Calculations on the (10-14) surface of ZnNi(BO3)2 [R-3] (no spin) with r²SCAN yield an ionization energy of 7.66 eV.
With r²SCAN, we obtain for a (100)-oriented orthorhombic Tl2SiO3 surface [Cmc21, #36] an ionization energy of 5.33 eV.
With r²SCAN, we obtain for a (110)-oriented fischesserite AuAg3Se2 surface an ionization energy of 4.86 eV.
With r²SCAN, we obtain for the (010) surface of BaO3 [Aea2] an ionization energy of 4.65 eV.
Calculations on a (210)-oriented cubic CdHgCs2Br6 surface [Fm-3m, #225] with r²SCAN yield an ionization energy of 6.45 eV.
Calculations on the (10-10) surface of CaPo [P63/mmc] with r²SCAN yield an ionization energy of 5.32 eV.
Calculations on the (0001) surface of 2H-NbS2 [P63/mmc] with r2SCAN+rVV10 yield an ionization energy of 6.30 eV.
With r²SCAN, we obtain for the (01-12) surface of CaBeO2 [P3121] an ionization energy of 5.37 eV.
Calculations on the (100) surface of VReN4H4 [Pmma] with r2SCAN+rVV10 yield an ionization energy of 2.63 eV.
With r²SCAN, we obtain for a (010)-oriented orthorhombic CoAsO4 surface [Cmmm, #65] (spin-restricted) an ionization energy of 6.82 eV.
Calculations on the (100) surface of GaSiAs [P212121] with r²SCAN yield an ionization energy of 4.55 eV.
With r2SCAN+rVV10, we obtain for a (010)-oriented monoclinic HgMg2Te3 surface [Cc, #9] an ionization energy of 5.86 eV.
With r²SCAN, we obtain for a (100)-oriented orthorhombic ZrMgSb2O8 surface [Immm, #71] an ionization energy of 7.68 eV.
With r2SCAN+rVV10, we obtain for the (102) surface of ZnBeSe2 [I-42d] an ionization energy of 6.12 eV.
With r2SCAN+rVV10, we obtain for the (001) surface of Bi2O2ICl [Pmma] an ionization energy of 6.90 eV.
With r²SCAN, we obtain for a (100)-oriented tetragonal TiHgCu2S4 surface [P-42m, #111] an ionization energy of 5.11 eV.
With r²SCAN, we obtain for the (10-14) surface of NaSbSe2 [R-3m] an ionization energy of 4.50 eV.
With r²SCAN, we obtain for a (11-20)-oriented rhombohedral SnHfO3 surface [R3m, #160] an ionization energy of 5.12 eV.
With r²SCAN, we obtain for a (10-11)-oriented rhombohedral Sn6Tl6ZnRb6 surface [R-3, #148] an ionization energy of 2.08 eV.
With r2SCAN+rVV10, we obtain for the (010) surface of ZnIn2As2I2 [Pmn21] an ionization energy of 6.41 eV.
Calculations on a (100)-oriented monoclinic Mg2Ge5N8 surface [P21/m, #11] with r²SCAN yield an ionization energy of 4.24 eV.
With r²SCAN, we obtain for a (210)-oriented cubic IrBiSe surface [P213, #198] an ionization energy of 4.66 eV.
With r²SCAN, we obtain for a (311)-oriented cubic SnCs2H6 surface [Fm-3m, #225] an ionization energy of 4.17 eV.
With r2SCAN+rVV10, we obtain for a (001)-oriented monoclinic MoCsOBr2F3 surface [C2/m, #12] an ionization energy of 7.74 eV.
Calculations on a (001)-oriented orthorhombic HfSr2O4 surface [Pbca, #61] with r²SCAN yield an ionization energy of 4.29 eV.
With r²SCAN, we obtain for a (010)-oriented monoclinic V2Hg3O6 surface [C2/m, #12] an ionization energy of 5.61 eV.
Calculations on the (001) surface of Ba2Ge [Pnma] with r²SCAN yield an ionization energy of 1.99 eV.
With r²SCAN, we obtain for a (101)-oriented monoclinic In4MgSe7 surface [C2, #5] an ionization energy of 6.35 eV.
Calculations on a (100)-oriented tetragonal Sr3SiO5 surface [P4/ncc, #130] with r²SCAN yield an ionization energy of 3.57 eV.
Calculations on a (110)-oriented cubic MoLiCsO4 surface with r²SCAN yield an ionization energy of 6.90 eV.
With PBEsol, we obtain for a (21-31)-oriented alpha-Zn2SiO4 surface an ionization energy of 6.52 eV.
With r2SCAN+rVV10, we obtain for the (110) surface of half-Heusler HfCoBi [F-43m] (no spin) an ionization energy of 4.18 eV.